Computed values

Compound  Space group  Case  Theory  Remark  Result
HCOOH* → HCO* + OH* over Ir(211) precovered with acetylacetonate at 1.6 nm⁻²  -  1.82 nm² cell, acac: acetylacetonate  r2SCAN+rVV10//rev-vdW-DF2  the same calculation in rev-vdW-DF2 missed its lab check on clean surfaces' barriers; the layer rearranges into a lower form than its reference; the layer has a lower arrangement that the search missed; counts from the reactant's rearranged layer; the top may be too high, as its layer is in a higher form than the reactant's; the search may have missed a lower arrangement of the layer  E_a from the adsorbed reactant 0.66 eV
zinc-blende InP  F-43m  Cd on In's site next to Si on In's site, charge 0, atom: Si with 4 P at 2.26 to 2.30 Å, part of the defect  HSE06 ΔSCF on r2SCAN geometries  such values missed their lab check; one k-point can split like atoms by about 0.3 eV; the frozen core may make Si's shifts 10 to 20% too large  Si 2p core-level shift with respect to Si_In in the +1 charge state -0.30 eV
SiH3 adsorbed on bare monoclinic ZrO2(-111)  -  coverage 0.75 per nm², intact  ωB97M-V//r2SCAN+rVV10  not checked against measurements  electronic adsorption energy ΔE_ads, exothermic negative -1.89 eV
antipolar orthorhombic (Pbca) ZrO2 co-doped with 9.38 cat.% Ga and 9.38 cat.% V  -  fully relaxed, single Zr26Ga3V3O64 SQS  HSE06 on r2SCAN+rVV10 geometries  not checked against measurements  calculated energy gap (counting any defect levels) 3.25 eV
reaction Rh(CH2CHCHCH2)(Cp)* → Rh(CH2CHCCH2)(Cp)* + H* on Rh(211) precovered with 1.7 (Cp) per nm²  -  lateral cell area: 1.78 nm²  RPBE//rev-vdW-DF2  the layer rearranges into a higher form than its reference, and a lower one may exist; the search may have missed a lower arrangement of the layer; the reactant is unbound in this method, so this means little  E_a from the adsorbed reactant 1.02 eV
ordered Hf0.5Zr0.5O2  P-1, triclinic  Rh on the Zr site, ordered phase of the alloy  HSE06 hybrid DFT  less sure for a partly filled d or f shell; the host's gap may be too narrow  trap level E_t − E_v (+/0) 0.93 eV; donor ionization energy (+/0) 4.52 eV; acceptor ionization energy (0/−) 1.79 eV; trap depth E_c − E_t (0/−) 3.66 eV
α-Al2O3(0001) hydroxylated to 15.3 bridging OH/nm²  -  reaction O-H* + O-AlH2(NEtMe2)* → (O)2AlH(NEtMe2)* + H2 (later ligand exchange; following O-H* + AlH3(NEtMe2) → O-AlH2(NEtMe2)* + H2; the grafted Al is bonded to one O and one OH of the surface), lateral cell size 1.37 nm²  RPBE//r2SCAN+rVV10  r2SCAN+rVV10 missed its lab check on barriers; the product probably has a lower form  backward activation energy from the adsorbed product complex 1.21 eV
complexation equilibrium [GaI(H2O)5]²⁺ + I⁻ ⇌ [GaI2(H2O)4]⁺ + H2O in water  -  -  PBE0-D3(BJ)/SMD//B3LYP-D4 with 12 explicit outer waters  the same calculation in ωB97M-V/SMD missed its lab check; the method's mean absolute error on like measurements is 3.3 log units  lg K for complex formation at 25 °C -4.1
third transition state in the aqueous cleavage of the Ti-N bond of Ti(OH)3-NHTi(OH)3 (a cluster model of the oxidised surface of a nitride of Ti) by HO2⁻ (keeping its O-O bond)  -  3 further explicit waters, etchant at 1 mol/L, a path on which the metal first binds the new group; at this point: H transfer  ωB97M-V/SMD//B3LYP-D4  -  WBI(Ti–N_leaving) 0.44; IAO charge on the central Ti atom 1.46 e; IAO charge q(N) of the leaving atom -0.95 e
O_i in a-In-Ga-O (In:Ga = 3:1)  -  site hosting a peroxo group at defect charge 0, one O neighboring Ga at 2.07 Å and In at 2.25 and 2.61 Å, its partner In at 2.05 and 2.19 Å, Fermi level at the bottom of the conduction band, with respect to 1/2 O2  HSE06 (relaxed in HSE06)  a learned potential made the glass; not checked against measurements, and a related check on crystals missed; one site in one model; a lower form of another sort isn't counted  formation energy at charge -1 0.69 eV
zinc-blende Si0.5Ge0.5  -  defect pair of Sn on the Ge site and an interstitial H atom, an ordered alloy, charge 0, spin 1/2, about C3v symmetry, nucleus: Ge with 4 Si at 2.39 to 2.41 Å and 1 H at 2.74 Å, 3.88 Å from the atom with the most spin, mean of 3 alike  DD-PBE0 on HSE06 geometries  this charge is never the stable one; sensitive to the k-mesh; rough, as it's sensitive to the k-mesh; the isotropic part lacks core polarization  isotropic component of the germanium-73 hyperfine tensor -8.45 MHz; ⁷³Ge anisotropic hf coupling A_aniso (A∥ = A_iso + 2A_aniso) -1.55 MHz
disilicon dinitride oxide (Si2N2O)  -  N primary knock-on atom (PKA), sinoite phase, lattice parameters c < b < a, knock-on atom bound to 3 Si, supercell of 200 atoms at 0 K, launched in the [-0.36 -1 0.1] direction, 69° from head-on toward a bonded neighbour, O atom 4.1 Å ahead and 0.2 Å off the launch line  r2SCAN molecular dynamics  -  peak kinetic energy of the most energetic secondary recoil for a primary recoil of 11.9 eV 1.1 eV; peak kinetic energy of the most energetic secondary recoil for a primary recoil of 14.3 eV 1.3 eV; peak kinetic energy of the most energetic secondary recoil for a primary recoil of 15.7 eV 1.3 eV; peak kinetic energy of the most energetic secondary recoil for a primary recoil of 17.2 eV 0.4 eV
C1 N1 Ti2  I4_1/amd, tetragonal  one B atom captured by the N monovacancy, B–Ti coordination 6, one C shifted from its own site onto the N sublattice, vacancy formation included, B supplied by B2H6 giving off H2, removed N referenced to the element  r2SCAN+rVV10 on rescaled r2SCAN geometries  not checked against measurements  heat of solution without zero-point correction 3.10 eV; energy of dissolution (r2SCAN ZPVE included) 2.78 eV
luzonite-type Ga0.75Al0.25As  -  Nb on the Ga site, ordered phase of the alloy  G₀W₀@r2SCAN + r2SCAN relaxation energies  less sure for a partly filled d or f shell; a charge may not be stable; not converged with the cell's size; not checked against measurements  trap level E_t − E_v (2+/+) 0.20 eV
gas-phase dissociative ionization e⁻ + Sc(OH)(OEt)2 → Sc(OH)(OEt)⁺ + OEt + 2 e⁻  -  -  B2GP-PLYP-D3(BJ)//ωB97X-D3(BJ)  not checked against measurements; a structure keeps a stray imaginary mode  thermochemical onset at 0 K 10.74 eV
amorphous In-Ga-Zn-O (In:Ga:Zn = 1:3:6)  -  O atom (neighbours Ga at 1.87 Å (which has 4 O), Zn at 1.99 Å (4 O), Zn at 2.02 Å (4 O), Zn at 2.26 Å (3 O); 3.45 Å from the defect) at an O vacancy (charge 0; the missing O was bonded to 4 Zn; nearest metals Zn at 1.6 Å, Zn at 1.8 Å, Zn at 1.8 Å, Zn at 2.9 Å and Zn at 3.1 Å)  LAK with a full core hole on r2SCAN geometries  such values missed their lab check; a learned potential made the glass  O K-edge absorption onset shift relative to the same atom without the defect -0.32 eV; O K-edge absorption centroid shift relative to the same atom without the defect -0.10 eV
Ru(PhEt)(chd) adsorbed on Ru(10-15) precovered with 11.8 H per nm²  -  1.69 nm² cell, PhEt: ethylbenzene, chd: 1,3-cyclohexadiene  optB88-vdW//rev-vdW-DF2  the same calculation in rev-vdW-DF2 missed its lab check on clean surfaces; an adsorbate's ring lies on the surface, and has nearly left its metal  adsorbate binding energy (negative = attractive) -3.51 eV
amorphous In-Zn oxide (In:Zn = 5:1)  -  O atom (bonded to 2 In and 2 Zn; 2.70 Å from the defect) at interstitial H (charge -1; as H on metal; nearest metals In at 1.9 Å, In at 2.0 Å, In at 2.8 Å, Zn at 3.0 Å and In at 3.2 Å)  r2SCAN meta-GGA  such values missed their lab check; a learned potential made the glass; usually not the lowest form at this charge; includes a lasting rearrangement of the glass  ¹⁷O quadrupolar coupling constant C_Q -1.64 MHz; EFG asymmetry parameter η 0.75
GaN(0001) with 3/4 ML OH and 1/4 ML H2O on the Ga top layer  -  recoil ejection of H2O from the surface, single trajectory, recoil energy 2.574 eV, whole H2O group kicked along the outward surface normal, 1 O–Ga bond to the surface, group's O atom 0.52 Å below the topmost atom, 1.05 nm² cell, 0 K  r2SCAN molecular dynamics  may be off, as the trajectory didn't conserve energy well  strongest force attracting the H2O species back towards the surface 1.83 eV/Å; vertical displacement of H2O at maximum force 0.44 Å; ejection angle from the surface normal as the H2O clears the surface 3 °; lateral KE of the ejected H2O as it comes clear 0.00 eV; internal kinetic energy E_kin,int of H2O on clearing the surface 0.03 eV; slab kinetic energy as H2O clears the surface 0.23 eV
low-density amorphous structure of InGaZnO4 at 5.24 grams per cubic centimetre  -  O atom (bonded to 2 In and 1 Zn; 2.90 Å from the defect) at an O vacancy with one H 2.5 Å away (charge -1; as H on metal; the missing O was bonded to 2 In and 2 Zn; the metals nearest to the vacant site are In at 1.7 Å, Zn at 1.8 Å, In at 2.1 Å, Zn at 2.3 Å and Ga at 3.4 Å)  LAK on r2SCAN geometries  such values missed their lab check; a learned potential made the glass; it may ionize in a larger cell; metals trap two of the electrons, and in HSE06 such forms are almost never as stable as charge +1  ¹⁷O quadrupolar coupling constant C_Q 5.32 MHz
Ge(100)-(2×1), with one Cl on each dimer atom  -  O atom (in O4Ru; bonded to Ru, and to Ge of the surface; one of 2 alike) of reacted RuO4 (inserted into a surface bond), coverage 0.78 per nm²  PBEsol ΔSCF on r2SCAN+rVV10 geometries  not checked against measurements; other products may be lower; less sure, as electrons probably drifted into a level that the hole pulls down  O 1s XPS chemical shift referenced to the O atom bonded to Ru in the free RuO4 molecule -3.30 eV
(101) face of alpha-cristobalite SiO2 carrying 4.9 hydroxyls per square nanometre as single silanols  -  O atom (in CHFeO2; bonded to C and Fe; accepting an H bond from O; one of 2 alike) of the adsorbed product of the step O-Fe(C5H5)* + HCOOH → O-Fe(O2CH)* + CpH (earlier: FeCp2 binds at O-H and loses Cp as CpH), coverage 0.61 × 10¹⁴ cm⁻²  PBEsol ΔSCF on r2SCAN+rVV10 geometries  not checked against measurements; the product may have lower forms; less sure, as electrons probably drifted into a level that the hole pulls down  O 1s XPS chemical shift referenced to the O atom bonded to C in the free HCOOH molecule -0.86 eV
gas-phase ligand exchange MgCp2 + Al(CH3)3 → Mg(CH3)Cp + Al(CH3)2Cp  -  -  r2SCAN-D4//ωB97X-D3(BJ)  not checked against measurements  ΔH_rxn at 298 K 82.4 kJ/mol
intermediate of the gas-phase addition MoO2(acac)2 + BH3 → MoH(O)(BH2O)(acac)2  -  singlet, with both the old and the new bonds; acac: acetylacetonate  ωB97X-D3(BJ)  -  interatomic distance R(B-H) for the bond cleaved during the reaction 1.36 Å; Mayer bond order (MBO) of the B–H bond cleaved during the reaction 0.46; d(Mo–H) for the bond formed by the reaction 1.81 Å; MBO of the Mo–H bond that forms in the reaction 0.53; d(B–O) for the bond formed by the reaction 1.44 Å; MBO of the B–O bond that forms in the reaction 0.92
substrate-free ultrathin film of anatase-type TiO2 (parent space group I41/amd, (101) orientation, 6 cation layers)  -  2×1 supercell, non-passivated, 1 Al_Ti and 1 F_O in each 39 Å² cell, dopants placed in the second cation layer  r2SCAN+rVV10  not checked against measurements  average effective coordination number of Al 6.0; ⟨d_bond⟩ of Al 1.877 Å; mean Bader charge q_B of aluminum 2.53 e; mean count of cations coordinating F 3; ⟨d_bond⟩ of F 2.080 Å; mean Bader charge q_B of fluorine -0.83 e
vapor-phase abstraction reaction of In(CH3)3 with fluorine atoms producing In(CH2)(CH3)2 and HF  -  -  CCSD(T)//ωB97X-D3(BJ)  the same calculation in ωB97M-V missed its lab check on activation energies; the saddle lies below the separated products; its basis overbinds saddles with such heavy atoms, so the barrier is probably too low  activation enthalpy ΔH‡ at 298 K for the doublet pathway from isolated reactants -163.0 kJ/mol
the reaction CH3C(C)C(C)CH3* → 2 CH3CC* on Ru/Si-terminated CsCl-type RuSi(110) precovered with 14.4 Si per nm²  -  0.97 nm² cell  r2SCAN+rVV10//rev-vdW-DF2  not checked against measurements; the surface itself rearranges; the layer rearranges into a higher form than its reference, and a lower one may exist  energy change of the surface reaction, each species adsorbed on its own 1.37 eV
O vacancy with 2 N in place of 2 O beside it near the interface of amorphous Al2O3 on amorphous InGaZnO4  -  1.2 Å deep in a-Al2O3, measured from interface 1  HSE06 hybrid DFT  one site in one model; this method missed its lab check  isotropic N-14 hyperfine coupling constant of the atom with the largest spin density, charge state +5 21.4 MHz
nitrided SiO2 on the (11-20) face of 4H-SiC  -  interstitial H (charge +1; 3.3 Å into the 4H-SiC from the interface; nearest its centre are H at 0.0 Å, C at 1.1 Å and Si at 1.8 Å) in a stack  PBEsol on HSE06 geometries  atoms' shifts narrowly missed their lab check; one small model of the interface  defect-induced chemical shift of the carbon 1s binding energy (initial state, one atom, lower-valued of 2 environments at 3.2 Å from the defect centre) 0.52 eV; initial-state contribution to the defect-induced C 1s binding-energy shift ΔE_B of an individual atom 3.2 Å from the defect center (algebraically higher of 2 distinct shifts at that distance) 0.59 eV; defect-induced initial-state ΔE_B(C 1s) for one atom at a distance of 3.3 Å from the defect center 0.41 eV
Mo(CO)6 adsorbed on hydroxylated β-Ga2O3(010) with 5.8 terminal OH and 5.8 bridging OH per nm²  -  0.73 intact molecules per nm²  RPBE-D3//r2SCAN+rVV10  not checked against measurements  electronic adsorption energy ΔE_ads, exothermic negative -0.60 eV
InGaZnO4 (space group R3m) with 4% Ge substitution on the In sublattice (4.9×10²⁰ cm⁻³)  -  Ga and Zn ordered into separate layers, periodic impurities in the neutral charge state, lattice vectors from r2SCAN before doping, SOC off  LAK on r2SCAN geometries  not checked against measurements  electron–dopant scattering potential (rms matrix element × cell volume) for states 0.50 Å⁻¹ apart and 0.80 eV from the band edge 79 eV Å³
unsupported 6-cation-layer ZrO2 (001) slab cleaved from the monoclinic P21/c phase  -  (2×1) slab cell, clean, 2 Al-for-Zr substitution and 1 V_O per 54 Å² surface unit cell, dopants at the slab centre  LDA on r2SCAN+rVV10 geometries  not checked against measurements; the doped film is only metastable  dissolution energy of α-Al₂O₃ in the host, with monoclinic ZrO2 expelled 1.294 eV per Al; absolute change on doping in the vacuum-level difference between the two faces 0.00 eV